First-principles data

formula; symmetry; case; functional; result
ZnWO4; C2/c; -; r2SCAN+rVV10; electron effective mass 3.00 m_e
GaLaBa₂Se₅; Cmc2₁; -; r2SCAN+rVV10; "mean Bader charge (Ba) 1.46 e; mean Bader charge (La) 1.83 e; mean Bader charge (Ga) 1.00 e; mean Bader charge (Se) -1.15 e"
KN₂H₆Cl; C2/c; -; r2SCAN+rVV10; "quadrupole coupling size (N) 3.71 MHz; highest NQR line (N) 2.91 MHz; field gradient Vzz (Cl) 0.80 ×10²¹ V/m²; field gradient's asymmetry (Cl) 0.28; quadrupole coupling size (Cl) 1.59 MHz; highest NQR line (Cl) 0.805 MHz"
Ni₄SrP₃; P4/mmm; -; r2SCAN meta-GGA; "electrons per atom (filled shells, Ni 3d) 8.9; band centre from the Fermi level (filled shells, Ni 3d) -2.54 eV; electrons per atom (filled shells, P 3p) 4.0; band centre from the Fermi level (filled shells, P 3p) -4.51 eV"
NbFeP; P21/m; -; r2SCAN meta-GGA; largest spin moment within a sphere 2.15 μB
Pt₃RhMg; Cmcm; -; r2SCAN meta-GGA; "states at Fermi level with spin-orbit coupling 0.73 per eV per atom; cohesive energy with spin-orbit coupling 4.88 eV/atom"
SnNi₆V; P4/mmm; -; r2SCAN meta-GGA; states at the Fermi level 0.60 per eV per atom
YTlLi₂Br₆; R3; -; r2SCAN shifted to the HSE06 gap + SOC; "refractive index at long wavelengths 1.93; electronic permittivity 3.73; refractive index at 589 nm 1.99; birefringence at long wavelengths 0.029; birefringence at 589 nm 0.032; Abbe number 23"
delta-Al₃Pd₂; P3̄m1; -; r2SCAN meta-GGA; "wavelength (dip in reflectance) 410 nm; reflectance (dip in reflectance) 35 %"
C₁₀H₁₂ClNO₂; P1̄; -; HSE06 hybrid DFT; "calculated least direct gap 4.15 eV; calculated band gap with spin-orbit coupling 4.15 eV"
Al₂Fe₄C; I4₁/amd; -; r2SCAN meta-GGA; "permittivity at 633 nm (ε1) 5.3; permittivity at 633 nm (ε2) 18"
SnCeBa₂S₆; P2₁/c; 119Sn Mössbauer spectrum; r2SCAN+rVV10; "isomer shift against CaSnO3 or SnO2 (Sn) 1.03 mm/s; quadrupole splitting (Sn) -0.11 mm/s; field gradient Vzz (Sn) 1.20 ×10²¹ V/m²; field gradient's asymmetry (Sn) 0.68"
InFe₂Hf₂; Cmmm; -; r2SCAN meta-GGA; "site moments (Hf) -0.23 μB; site moments (Fe) 2.14 μB"
Rh₇La₄Sb₆; Im3̄m; -; r2SCAN meta-GGA; "permittivity at 633 nm (ε1) 0.56; permittivity at 633 nm (ε2) 15"
Y₆CP₂Se₃; C2/m; -; r2SCAN meta-GGA; band centre from the Fermi level (filled shells, Se 4p) -4.48 eV
Nb₃SeI₄Cl₃; P3m1; -; r2SCAN+rVV10; "nearest neighbours (Nb–Cl) 2.43 Å; nearest neighbours (Nb–Se) 2.52 Å; nearest neighbours (Nb–I) 2.88 Å"
InPd₁₂Sc₃; P4/mmm; -; r2SCAN meta-GGA; "colour CIELAB (L*) 81; colour CIELAB (a*) -3; colour CIELAB (b*) -7; colour CIELAB (C*) 7"
K3TlCe2S6; C2/m; -; r2SCAN+rVV10; electron mass (along b) 14 m_e
C6H6IKO4S; P21/c; -; r2SCAN+rVV10; "hole density of states mass 8.4 m_e; effective density of valence states at 300 K 6.1e+20 per cm³; distance to the next valence band 0.00 eV"
C₂₄H₁₈N₄O₆PdS₂; P1̄; -; r2SCAN+rVV10; "mean Bader charge (N) -1.35 e; mean Bader charge (H) 0.10 e; mean Bader charge (Pd) 0.85 e; mean Bader charge (C) 0.18 e; mean Bader charge (O) -1.33 e; mean Bader charge (S) 3.15 e"
BeZnSi₂O₆; Ibam; -; r2SCAN shifted to the HSE06 gap; "onset of direct absorption at 1 per μm 6.85 eV; calculated onset above band gap 0.84 eV; onset of direct absorption at 10 per μm 7.92 eV; direct absorption at 589 nm 0.00 per μm; efficiency of an ideal solar cell 0.5 μm thick by direct absorption 0.0 %"
Zn₄NbSc₅; P4/mmm; -; r2SCAN meta-GGA; bulk modulus 87 GPa
PuCaO₂I; P2₁/m; -; r2SCAN+U; magnetic moment 0.00 μB/atom
AlInAg₂Se₄; I4̄; -; r2SCAN+rVV10; "hole mass (in the ab plane) 1.2 m_e; hole mass (along c) 0.77 m_e"